At the r2SCAN+U+rVV10 level, a ($\bar{1}$11)-oriented Cu$_{7}$V$_{6}$O$_{19}$ surface [P$\bar{1}$] (remark: may be polar) shows a surface energy of 1.03 J/m2.
At the DFT (r2SCAN) level, a (10$\bar{1}$0)-oriented hcp hafnium surface shows a surface energy of 2.07 J/m2.
At the DFT (r2SCAN) level, the (112) surface of LaIr4In6 [I-42m] shows a surface energy of 1.13 J/m2.
At the DFT (r2SCAN) level, a (001)-oriented T2-phase Ta$_{5}$GeB$_{2}$ surface shows a surface energy of 2.66 J/m2.
According to r2SCAN+rVV10, a (100)-oriented Mg$_{3}$Hg$_{2}$Se$_{5}$ surface [Imm2] has a surface energy of 0.49 J/m2.
At the DFT (r2SCAN) level, a (010)-oriented ZnBeSi$_{2}$N$_{4}$ surface [Pc] shows a surface energy of 2.33 J/m2.
According to r2SCAN+rVV10, a (105)-oriented Sc$_{2}$Mg$_{2}$Ni surface [I4/mmm] (spin-unpolarized) has a surface energy of 1.18 J/m2.
At the DFT (r2SCAN) level, a (11$\bar{1}$)-oriented Sn$_{8}$Ge$_{15}$ReO$_{48}$ surface [P1] shows a surface energy of 0.83 J/m2.
At the DFT (r2SCAN) level, a (101)-oriented AcSnO surface [P4/nmm] shows a surface energy of 0.60 J/m2.
According to DFT (r2SCAN), a (10$\bar{1}$2)-oriented La$_{2}$GdO$_{3}$ surface [P$\bar{3}$m1] has a surface energy of 0.88 J/m2.
At the DFT (r2SCAN) level, a (0001)-oriented LiMgPt$_{2}$Al$_{2}$ surface [P$\bar{3}$m1] shows a surface energy of 1.21 J/m2.
According to DFT (r2SCAN), a (101)-oriented V$_{2}$FeGe surface [P4$_{2}$/mmc] has a surface energy of 2.43 J/m2.
At the r2SCAN+rVV10 level, the (11$\bar{2}$6) surface plane of tetraarsenic trisulfide (As$_{4}$S$_{3}$) [R$\bar{3}$m] shows a surface energy of 0.49 J/m2.
At the r2SCAN+rVV10 level, the (20-1) surface of Pb8Sn7TaTe16 [Cm] (remark: perhaps lowered by a distortion) shows a surface energy of 0.35 J/m2.
According to DFT (r2SCAN), a (0001)-oriented Ti$_{2}$CBi surface [P6$_{3}$/mmc] has a surface energy of 0.76 J/m2.
At the DFT (r2SCAN) level, the (110) surface of MgZnSi2As4 [I-4] shows a surface energy of 0.73 J/m2.
At the DFT (r2SCAN) level, the (110) surface plane of terbium (Tb) [Fm$\bar{3}$m] shows a surface energy of 1.10 J/m2.
At the DFT (r2SCAN) level, the (11-20) surface of Sr24Hf5SbO36 [P-3] shows a surface energy of 0.81 J/m2.
According to DFT (r2SCAN), a (001)-oriented NbPd$_{6}$Cd surface [P4/mmm] has a surface energy of 1.35 J/m2.
At the r2SCAN+rVV10 level, a (111)-oriented Tl$_{3}$AgTe$_{2}$ surface [P2$_{1}$/c] shows a surface energy of 0.36 J/m2.
At the DFT (r2SCAN) level, the (10-2) surface of CsBiSiS4 [P21/c] (remark: perhaps lowered by a distortion) shows a surface energy of 0.17 J/m2.
According to DFT (r2SCAN), the (110) surface plane of germanium disulfide (GeS$_{2}$) [I$\bar{4}$2d] has a surface energy of 0.49 J/m2.
According to DFT (r2SCAN), a (102)-oriented RbZn$_{4}$As$_{3}$ surface [P4/mmm] has a surface energy of 0.34 J/m2.
At the DFT (r2SCAN) level, the (010) surface of Zr2Fe3Ni4 [C2/m] shows a surface energy of 2.34 J/m2.
According to r2SCAN+rVV10, a (031)-oriented AgBi$_{3}$ surface [Imm2] has a surface energy of 0.47 J/m2.
At the r2SCAN+rVV10 level, a (103)-oriented MgCdGe$_{2}$P$_{4}$ surface [I$\bar{4}$] shows a surface energy of 0.96 J/m2.
According to DFT (r2SCAN), a (113)-oriented Mg$_{3}$RhSn surface [Cmcm] has a surface energy of 1.02 J/m2.
At the DFT (r2SCAN) level, a (10$\bar{1}$0)-oriented γ-Ni$_{31}$Si$_{12}$ surface (spin-unpolarized) shows a surface energy of 2.14 J/m2.
According to DFT (r2SCAN), a (30$\bar{3}$1)-oriented HoMgCd surface [P$\bar{6}$2m] has a surface energy of 1.13 J/m2.
When W (Im-3m) is measured, the mean surface energy is 2.9 J/m² (crystal-vapour). At the DFT (r2SCAN) level, the (210) surface plane of tungsten (W) [Pm$\bar{3}$n] shows a surface energy of 3.71 J/m2.
According to DFT (r2SCAN), the (01-12) surface of CoO2H [R-3m] (no spin) has a surface energy of 1.28 J/m2.
According to DFT (r2SCAN), a (001)-oriented Ba$_{8}$Bi$_{4}$O$_{17}$ surface [Cm] (remark: may be polar) has a surface energy of 0.81 J/m2.